Calculated properties

* CuMoO4 [P-1, #2]: r²SCAN shear modulus 38.1 GPa, Young's modulus 97.5 GPa, Poisson ratio 0.28, density 5.14 g/cm³, hydrostatic bulk modulus 57.1 GPa, universal anisotropy index 2.8; vs measured: bulk modulus 67 GPa (α, second-order Birch-Murnaghan fit, B' fixed at 4, high-pressure powder XRD)
* Ca2SnSe4 [Cmmm, #65]: r2SCAN+rVV10 shear modulus 25.6 GPa, Young's modulus 63.3 GPa, Poisson ratio 0.23, density 4.33 g/cm³, hydrostatic bulk modulus 39.3 GPa, universal anisotropy index 0.34
* Ni2Au2Zn3 [C2/m, #12]: r²SCAN shear modulus 39.4 GPa, Young's modulus 109 GPa, Poisson ratio 0.38, density 12.2 g/cm³, hydrostatic bulk modulus 147 GPa, universal anisotropy index 1.6
* Ba4OI6 [P63mc]: r2SCAN+rVV10 shear modulus 11.5 GPa, Young's modulus 30.1 GPa, Poisson ratio 0.31, density 5.10 g/cm³, hydrostatic bulk modulus 25.8 GPa, universal anisotropy index 0.06
* Sc3RuGa2 [P4/mmm]: r²SCAN shear modulus 61.3 GPa, Young's modulus 154 GPa, Poisson ratio 0.25, density 5.82 g/cm³, hydrostatic bulk modulus 103 GPa, universal anisotropy index 0.47
* TlV3O8 [P2_1/m, #11]: r²SCAN shear modulus 15.0 GPa, Young's modulus 38.8 GPa, Poisson ratio 0.30, density 4.92 g/cm³, hydrostatic bulk modulus 27.7 GPa, universal anisotropy index 10
* La2YIn3 [P4/mmm]: r²SCAN shear modulus 24.1 GPa, Young's modulus 62.9 GPa, Poisson ratio 0.31, density 6.69 g/cm³, hydrostatic bulk modulus 54.1 GPa, universal anisotropy index 3.0
* Fe5Co2 [I4/mmm, #139]: r²SCAN shear modulus 102 GPa, Young's modulus 261 GPa, Poisson ratio 0.28, density 8.20 g/cm³, hydrostatic bulk modulus 195 GPa, universal anisotropy index 0.52
* La2WCrC3 [Cm]: r²SCAN shear modulus 71.7 GPa, Young's modulus 178 GPa, Poisson ratio 0.24, density 8.15 g/cm³, hydrostatic bulk modulus 115 GPa, universal anisotropy index 0.46
* Sc2HfRh3 [Cmmm]: r²SCAN shear modulus 25.7 GPa, Young's modulus 73.2 GPa, Poisson ratio 0.42, density 9.48 g/cm³, hydrostatic bulk modulus 151 GPa, universal anisotropy index 9.6
* TiRuRhAl [F-43m, #216]: r²SCAN shear modulus 135 GPa, Young's modulus 337 GPa, Poisson ratio 0.25, density 8.37 g/cm³, hydrostatic bulk modulus 227 GPa, universal anisotropy index 0.03
* Na6SnI8 [Fm-3m, #225]: r2SCAN+rVV10 shear modulus 9.6 GPa, Young's modulus 24.2 GPa, Poisson ratio 0.26, density 4.05 g/cm³, hydrostatic bulk modulus 16.6 GPa, universal anisotropy index 0.46